PBEsol on HSE06 geometries gives a Re dopant on a Si site in alpha-quartz SiO2 (charge -1, spin 2, about C2 symmetry, nucleus: O with 1 Si at 1.57 Å and 1 Re at 1.95 Å, 1.95 Å from the atom with the most spin, mean of 2 alike) (remark: the ground state is unsure) an isotropic hyperfine interaction with the oxygen-17 nucleus of -3.95 MHz, a ¹⁷O anisotropic hfi parameter (A∥ − a)/2 of 2.49 MHz, a ¹⁷O CQ of -3.72 MHz and an integrated spin magnetization in the atom's Voronoi volume of 0.199 electrons.